Compound, Symmetry, Theory, Net moment [μB per atom]
InIrNi6, Fm-3m, r²SCAN, 0.4
NiVB3, I4_1/amd, r²SCAN, 0.0
Zr4KN5, R-3m, GGA-PBEsol, 0.0
Al2ZnCaGeTe3, P2_1, HSE, 0.0
AgCu2SbSe4, I-42m, r²SCAN, 0.0
CdPbTeO6, C2, r²SCAN, 0.0
Zr3N2Se2, P63/mmc, r²SCAN, 0.0
Ba7O5(O2)2, P-1, r²SCAN, 0.0